Relaxed structures from a DFT study of an Al vacancy near the interface of Si3N4 on the polar faces of Al0.25Ga0.75N

They can include metastable forms and reference structures, such as a clean host or a free molecule. Learned potentials proposed many of the starting structures, and made any amorphous part.

A periodic cell (Al39Ga110H42N292Si100, charge -3), relaxed in HSE06:
583
Lattice="11.0371 11.4701 0 -11.9201 11.4701 0 -0.3003 -0.2072 23.7841" pbc="T T T"
H -4.179 10.322 0.018
H 7.291 10.316 0.018
N 0.04 6.633 0.533
N -1.717 12.666 0.457
N 9.757 12.673 0.472
N -0.4 18.105 0.519
N -2.305 4.413 0.678
N -2.747 15.882 0.666
N 0.752 3.523 0.837
N 2.123 8.902 0.849
N -0.914 9.683 0.83
N -7.173 11.077 0.769
N 4.305 11.078 0.77
N -4.933 13.45 0.771
N 6.549 13.452 0.795
N -8.087 14.185 0.832
N 3.392 14.186 0.829
N 0.31 14.995 0.825
N -5.833 16.497 0.758
N 5.651 16.497 0.764
N 1.682 20.375 0.839
N -1.356 21.157 0.821
N -3.173 7.376 0.921
N -6.232 8.044 0.912
N 5.242 8.043 0.915
N 1.198 11.886 0.929
N 2.665 17.279 0.905
N -3.617 18.85 0.895
N 3.1 5.807 0.951
N -4.004 10.424 1.005
N 7.47 10.422 1.003
N -10.283 11.886 0.952
Ga -1.338 7.864 1.343
Al -2.224 10.975 1.329
Al 9.252 10.965 1.327
Ga -3.182 13.973 1.253
Ga 8.297 13.969 1.254
Ga -1.78 19.328 1.339
Al 0.408 1.676 1.363
Ga -0.526 4.872 1.399
Ga -3.648 5.577 1.448
Ga 1.792 7.053 1.381
Al 0.841 10.199 1.431
Ga 6.097 11.746 1.431
Ga -5.377 11.753 1.431
Ga -8.558 12.362 1.444
Ga 2.912 12.37 1.448
Al -0.031 13.151 1.359
Ga -6.222 14.662 1.407
Ga 5.241 14.66 1.409
Ga -0.968 16.34 1.419
Ga -4.081 17.052 1.442
Ga 1.352 18.516 1.378
Al 0.397 21.657 1.431
Ga 2.586 4.097 1.464
Al 4.764 6.269 1.46
Ga -7.582 9.328 1.502
Ga 3.902 9.333 1.503
Ga 2.137 15.58 1.462
Al 4.312 17.74 1.453
Ga -4.494 8.636 1.551
Ga 6.992 8.627 1.551
N -2.252 10.93 3.237
N 9.224 10.944 3.235
N -3.129 13.974 3.223
N 0.359 1.756 3.274
N -2.687 2.519 3.254
N -0.514 4.847 3.309
N -1.376 7.84 3.297
N 0.861 10.078 3.33
N -0.088 13.219 3.251
N -0.961 16.322 3.308
N -4.107 17.036 3.34
N 1.306 18.581 3.342
N -1.829 19.319 3.272
N 0.419 21.546 3.332
N 2.576 4.056 3.406
N -3.652 5.549 3.368
N -6.651 6.33 3.368
N 4.817 6.333 3.373
N 1.731 7.112 3.371
N -7.578 9.324 3.419
N 3.893 9.327 3.424
N -5.392 11.677 3.368
N 6.081 11.68 3.373
N -8.426 12.425 3.385
N 3.045 12.432 3.386
N -6.254 14.793 3.356
N 5.221 14.793 3.358
N 2.141 15.54 3.383
N -4.53 8.614 3.454
N 6.941 8.622 3.451
Al 3.042 5.831 3.931
Ga -0.931 9.654 3.938
Ga -10.232 11.908 3.929
Ga 1.231 11.935 3.944
Ga -1.818 12.726 3.944
Ga 9.656 12.71 3.946
Ga 6.551 13.487 3.938
Al 2.588 17.301 3.936
Ga -1.376 21.1 3.948
Ga 0.806 3.518 3.97
Ga -2.277 4.289 3.956
Ga -0.033 6.609 3.998
Ga -3.15 7.345 3.983
Al -6.267 8.077 4.019
Al 5.215 8.081 4.02
Al 2.136 8.858 4.003
Ga -4.024 10.44 3.977
Ga 7.451 10.435 3.977
Ga -7.13 11.141 4.042
Ga 4.336 11.154 4.044
Ga -4.904 13.49 3.953
Ga -8.007 14.225 3.996
Ga 3.441 14.243 4.008
Ga 0.35 15.004 4.033
Ga -2.713 15.761 4
Al -5.82 16.533 3.987
Al 5.641 16.528 3.978
Ga -3.583 18.806 3.982
Al 1.692 20.308 4.01
Ga -0.478 18.068 4.055
N -2.905 15.695 5.833
N -1.383 1.247 5.896
N 0.773 3.545 5.923
N -2.226 4.307 5.904
N -5.363 5.046 5.863
N 2.979 5.842 5.852
N -0.036 6.556 5.946
N -3.142 7.358 5.918
N -6.276 8.127 5.898
N 5.183 8.136 5.896
N 2.165 8.835 5.902
N -9.27 8.891 5.901
N -0.945 9.639 5.888
N -4.057 10.445 5.927
N 7.414 10.463 5.925
N -10.224 11.934 5.896
N 1.26 11.881 5.902
N -1.828 12.679 5.889
N -4.968 13.389 5.907
N 6.56 13.429 5.906
N -8.03 14.219 5.934
N 3.495 14.218 5.939
N 0.478 14.864 5.874
N -5.869 16.531 5.864
N 2.57 17.321 5.851
N -0.408 18.283 5.887
N -3.6 18.841 5.91
N -1.407 21.175 5.886
N -7.107 11.128 5.989
N 4.367 11.131 5.991
Ga -2.714 2.505 6.516
Ga 2.572 4.048 6.521
Al -0.496 4.801 6.526
Ga -3.608 5.56 6.501
Ga 4.76 6.325 6.516
Al 1.717 7.09 6.495
Ga -1.369 7.873 6.538
Ga -4.503 8.642 6.509
Ga 6.98 8.637 6.503
Al -7.572 9.37 6.53
Al 3.892 9.368 6.524
Ga -10.651 10.127 6.535
Ga -2.266 10.925 6.543
Ga 9.204 10.931 6.544
Al -5.376 11.675 6.538
Al 6.102 11.686 6.533
Ga -0.054 13.233 6.546
Ga -3.155 13.989 6.496
Ga -6.237 14.733 6.522
Ga 5.234 14.729 6.537
Ga 2.083 15.519 6.517
Ga -4.032 17.008 6.482
Ga 4.32 17.786 6.52
Al 1.265 18.579 6.48
Ga -1.791 19.331 6.514
Ga 0.387 1.733 6.556
Ga 0.833 10.134 6.553
Ga -8.463 12.43 6.562
Ga 2.996 12.45 6.558
N -0.488 4.789 8.425
N -3.648 5.554 8.44
N 1.721 7.091 8.387
N -7.545 9.332 8.424
N 3.919 9.329 8.418
N -5.386 11.677 8.445
N 6.095 11.689 8.441
N -4.107 17.03 8.43
N 1.309 18.577 8.381
N 0.418 1.701 8.53
N -2.718 2.506 8.46
N 2.609 4.006 8.485
N -6.646 6.315 8.483
N 4.813 6.32 8.481
N -1.375 7.905 8.481
N -4.53 8.622 8.457
N 6.94 8.629 8.452
N -10.633 10.191 8.521
N 0.847 10.176 8.531
N -2.268 10.908 8.5
N 9.206 10.925 8.501
N -8.496 12.469 8.529
N 2.983 12.469 8.531
N -0.021 13.141 8.533
N -3.17 13.952 8.452
N -6.291 14.753 8.492
N 5.204 14.754 8.5
N 2.192 15.474 8.49
N -1.827 19.395 8.469
Ga -2.281 4.311 9.032
Ga -0.041 6.602 9.028
Ga -3.167 7.359 9.02
Al -6.256 8.086 9.032
Al 5.223 8.09 9.027
Ga -2.726 15.773 8.997
N -0.915 16.255 8.974
Al -5.812 16.507 9.041
Ga -0.473 18.08 8.984
Ga -3.599 18.819 9.007
Ga -1.39 1.236 9.109
Ga 0.845 3.513 9.128
Al -5.374 5.034 9.052
Ga 3.021 5.813 9.09
Ga -9.323 8.852 9.106
Ga 2.154 8.853 9.111
Ga -4.049 10.409 9.085
Ga 7.426 10.404 9.08
Ga -7.165 11.131 9.067
Ga 4.307 11.137 9.059
Ga -1.827 12.716 9.1
Ga -4.932 13.468 9.081
Ga 6.542 13.469 9.093
Al -8.018 14.226 9.096
Al 3.459 14.231 9.099
Ga 0.423 14.958 9.12
Ga 2.567 17.279 9.086
Ga -0.921 9.695 9.188
Al -10.202 11.917 9.161
Al 1.273 11.92 9.166
Ga -1.365 21.152 9.177
N -3.136 7.38 10.932
N -6.264 8.084 10.925
N 5.206 8.086 10.92
N -5.822 16.477 10.942
N -3.585 18.855 10.925
N -2.284 4.315 10.96
N -5.348 5.002 10.95
N 2.953 5.84 11.041
N -0.022 6.641 10.955
N 7.428 10.412 11.049
N -7.213 11.048 11.012
N 4.267 11.045 11.007
N -8.024 14.234 11.001
N 3.476 14.231 11.007
N -2.825 15.764 10.97
N 2.521 17.312 11.045
N -0.446 18.206 10.955
N -1.409 1.303 11.056
N 0.818 3.498 11.13
N -9.29 8.82 11.083
N 2.177 8.8 11.084
N -4.048 10.407 11.055
N -10.232 11.926 11.091
N 1.256 11.908 11.102
N -1.855 12.763 11.053
N -4.899 13.437 11.063
N 6.603 13.449 11.069
N -0.922 9.751 11.214
N 0.418 14.914 11.185
Ga -0.964 16.339 11.219
N -1.369 21.242 11.212
Ga -0.511 4.864 11.524
Al 0.355 1.708 11.642
Al -2.691 2.579 11.579
Ga -3.621 5.62 11.583
Ga -6.706 6.268 11.556
Ga 4.773 6.273 11.553
Ga -1.383 7.902 11.604
Ga -4.497 8.596 11.566
Ga 6.985 8.591 11.559
Al -7.551 9.267 11.6
Al 3.926 9.265 11.597
Ga -5.457 11.637 11.591
Ga 6.025 11.634 11.588
Al -3.149 14.045 11.573
Ga -6.251 14.702 11.609
Ga 5.231 14.699 11.623
Ga -4.076 17.088 11.577
Ga -1.822 19.375 11.602
Al 1.665 7.07 11.677
Ga -2.346 11.035 11.745
Ga 9.133 11.026 11.737
Ga -8.443 12.436 11.7
Ga 3.039 12.442 11.696
Al -0.088 13.169 11.667
Al 1.22 18.552 11.675
Ga 2.604 4.055 11.776
Ga -10.542 10.113 11.85
Ga 2.15 15.521 11.786
Ga 0.942 10.118 11.86
H 0.237 1.522 13.225
H -0.237 12.876 13.24
H -8.199 12.598 13.288
H 3.321 12.603 13.291
N -2.537 2.946 13.389
N -5.825 11.493 13.43
N 5.653 11.485 13.424
N -2.978 14.399 13.38
N -1.128 16.681 13.36
N -0.683 5.198 13.457
N -3.4 5.768 13.501
N -6.457 6.102 13.458
N 4.995 6.106 13.458
N -1.492 7.812 13.501
N -4.501 8.278 13.458
N 6.971 8.278 13.455
N -3.853 17.236 13.498
N -1.939 19.291 13.502
N 1.387 7.153 13.554
N -7.423 8.685 13.562
N 4.051 8.687 13.558
N 0.954 18.622 13.557
N 2.946 4.275 13.66
N -6.35 14.61 13.736
N 5.137 14.609 13.736
N 2.526 15.752 13.664
H -0.439 16.006 13.69
N -9.903 9.835 13.819
N 1.569 9.829 13.822
N -2.906 11.474 13.817
N 8.573 11.48 13.814
H -0.017 4.535 13.876
Si -2.326 4.565 13.93
H -7.219 9.619 13.95
H 4.259 9.621 13.944
H -5.378 14.867 13.939
Si -2.735 16.038 13.864
Si -3.088 7.41 14.008
Si -5.994 7.614 14.041
Si 5.484 7.613 14.038
H 6.108 14.854 13.951
Si -3.53 18.871 13.999
Si -0.22 6.839 14.114
Si -0.668 18.281 14.075
Si -7.371 16.12 14.211
Si 4.117 16.123 14.216
H 0.448 2.651 14.304
Si 2.379 8.347 14.314
H 0.014 14.118 14.281
Si 1.932 19.813 14.313
H -2.166 10.982 14.361
H 9.313 10.983 14.356
Si -6.31 12.827 14.45
Si 5.151 12.819 14.438
Si -4.525 11.199 14.492
Si 6.951 11.195 14.489
Si -3.079 13.201 14.567
Si 8.393 13.193 14.568
N 0.553 3.388 15.013
N 0.122 14.853 14.989
Si 2.173 3.905 15.124
Si -10.58 10.605 15.109
Si 0.897 10.605 15.113
N 6.811 12.86 15.148
Si 1.734 15.378 15.113
N -4.661 12.861 15.159
N -10.394 12.278 15.382
N 1.089 12.274 15.388
N -0.805 10.657 15.537
N -2.698 15.798 15.546
N -1.246 22.127 15.531
N -2.274 4.32 15.599
N -3.019 7.856 15.718
N -8.555 14.215 15.711
N 2.929 14.215 15.709
N -3.465 19.323 15.713
N -1.383 1.84 15.77
N -5.794 7.657 15.756
N 5.681 7.657 15.754
N -4.894 10.183 15.792
N 6.584 10.182 15.79
N -7.262 11.948 15.773
N 4.215 11.942 15.771
N -1.82 13.315 15.77
N -0.832 18.253 15.849
N -0.392 6.789 15.869
N -7.227 16.309 15.948
Si -0.864 3.459 16.025
N 2.802 8.047 16.009
N -8.675 8.051 16.012
Si -1.297 14.943 15.989
N 4.266 16.308 15.952
Si -0.098 0.812 16.133
Si -0.538 12.288 16.134
Si -8.897 12.653 16.144
Si 2.585 12.655 16.145
H -2.865 16.594 16.142
H -2.431 5.114 16.203
N 1.94 5.254 16.255
Si -4.45 8.593 16.289
Si 7.031 8.59 16.285
N 1.505 16.721 16.252
Si -1.677 7.586 16.75
Si -7.11 7.935 16.747
Si 4.368 7.934 16.746
Si -2.113 19.047 16.73
N -10.196 10.03 16.752
N 1.279 10.022 16.754
Si -6.213 10.872 16.776
Si 5.265 10.87 16.775
Si -7.392 14.819 16.841
Si 4.091 14.818 16.839
H -5.516 13.527 16.92
H 5.963 13.521 16.919
Si 0.486 5.753 17.006
Si 0.044 17.224 16.988
Si 3.434 5.399 17.055
Si 2.996 16.867 17.053
Si -0.81 21.672 17.148
Si -0.369 10.207 17.153
Si -8.973 9.164 17.443
Si 2.505 9.162 17.446
N -7.239 9.582 17.38
N 4.237 9.579 17.378
N -0.858 15.686 17.446
N -0.415 4.216 17.468
N -6.237 13.835 17.578
N 5.245 13.832 17.578
H -4.667 6.054 17.696
H -5.111 17.53 17.688
N -1.182 8.919 17.79
N -9.335 12.832 17.789
N 2.151 12.829 17.791
N -1.625 20.386 17.779
N -0.148 0.318 17.86
N -2.078 6.435 17.945
N -0.586 11.79 17.862
N -2.519 17.905 17.935
N 4.046 6.707 17.952
N -4.4 8.774 18.006
N 7.074 8.774 18.003
N -5.08 11.597 18.034
N 6.397 11.597 18.032
N 3.611 18.176 17.95
N 3.49 4.011 18.061
N 3.056 15.48 18.06
H -9.9 12.098 18.187
H 1.581 12.1 18.188
N 0.601 6.749 18.44
N 0.161 18.22 18.428
H -3.161 13.61 18.484
H 8.299 13.618 18.534
Si -3.989 17.468 18.639
Si -3.549 5.998 18.652
Si -4.115 10.367 18.731
Si 7.361 10.365 18.727
Si -9.248 14.204 18.797
Si 2.234 14.205 18.795
Si -1.418 3.895 18.906
Si -1.861 15.365 18.883
N -1.829 2.213 18.98
Si -6.02 12.758 19.009
Si 5.456 12.757 19.008
N -2.273 13.683 18.97
N -3.124 4.434 19.2
Si -0.911 6.518 19.23
N -9.371 8.847 19.181
N 2.107 8.847 19.186
N -3.57 15.903 19.186
Si -1.352 17.985 19.217
Si -1.116 0.687 19.277
N 8.972 10.676 19.348
Si -1.557 12.163 19.277
N -2.505 10.678 19.351
Si -1.373 9.303 19.488
Si -1.816 20.768 19.477
Si -4.98 8.131 19.569
Si 6.5 8.129 19.566
Si 4.272 6.282 19.67
Si 3.827 17.752 19.669
N 1.3 3.034 19.826
Si 1.6 7.268 19.788
N -6.942 11.412 19.809
N 4.535 11.41 19.809
N 0.861 14.503 19.819
Si 1.156 18.736 19.779
N -0.547 4.982 19.931
N -0.99 16.448 19.914
N -8.104 13.767 19.976
N 3.379 13.767 19.973
N -6.502 16.38 20.02
N 4.981 16.38 20.024
N 2.56 5.864 20.127
N -3.982 6.866 20.099
N -6.586 7.929 20.119
N 4.893 7.929 20.119
N 2.119 17.334 20.119
N -4.423 18.334 20.092
N -1.584 7.779 20.169
N -4.841 9.758 20.169
N 6.635 9.759 20.167
N -5.525 13.962 20.22
N 5.956 13.96 20.222
N -2.025 19.246 20.16
Si -4.375 4.06 20.297
Si -4.815 15.531 20.29
N -0.027 9.893 20.438
Si -9.762 10.065 20.419
Si 1.718 10.068 20.424
N -9.784 11.793 20.359
N 1.696 11.793 20.358
N -0.47 21.364 20.425
Si 1.124 4.661 20.471
Si 0.676 16.129 20.462
Si -7.026 14.842 20.611
Si 4.453 14.842 20.613
Si -6.698 9.747 20.652
Si 4.782 9.747 20.652
Si -8.151 12.205 20.655
Si 3.329 12.207 20.654
Si 1.126 1.602 20.909
H -0.384 10.711 20.948
Si 0.685 13.075 20.904
H -0.829 22.173 20.946
N -0.492 0.937 20.999
N -0.932 12.407 20.993
Si -2.788 7.377 21.321
Si -3.226 18.842 21.313
H -0.297 19.688 21.338
N 0.692 7.363 21.399
H 0.148 8.223 21.35
N 0.251 18.831 21.387
N -8.339 9.895 21.513
N 3.14 9.893 21.517
Si -4.22 10.097 21.769
Si 7.261 10.094 21.765
N -4.132 4.325 22.033
N -3.549 11.748 22.015
N 7.932 11.748 22.02
N -4.575 15.798 22.025
N 0.769 4.829 22.182
N -1.936 6.031 22.21
N -3.283 8.745 22.169
N 8.201 8.745 22.157
N -5.951 10.152 22.25
N 5.529 10.154 22.25
N 0.324 16.299 22.169
N -2.376 17.498 22.197
N -7.855 12.413 22.329
N 3.627 12.414 22.328
N -7.416 15.116 22.263
N 4.066 15.114 22.265
Si -1.668 1.255 22.387
N 1.667 2.3 22.393
N -1.371 3.036 22.382
H -6.012 6.135 22.389
H 5.461 6.134 22.384
H -4.349 12.291 22.359
H 7.13 12.289 22.36
Si -2.11 12.725 22.387
N 1.228 13.774 22.386
N -1.813 14.504 22.37
Si -0.17 6.24 22.5
Si -0.61 17.71 22.498
Si -2.523 4.405 22.693
Si -2.963 15.875 22.689
Si -7.428 10.831 22.81
Si 4.051 10.833 22.81
Si -6.158 16.219 22.796
Si 5.318 16.218 22.8
Si 0.368 3.349 22.901
Si -8.497 13.884 22.9
Si 2.977 13.884 22.899
Si -0.076 14.823 22.896
H 1.892 8.686 23.614
H -1.258 9.463 23.593
H 1.451 20.159 23.604
H -1.696 20.936 23.584
H -3.528 7.331 23.697
H -6.505 7.887 23.678
H 4.972 7.886 23.681
H -3.973 18.812 23.674
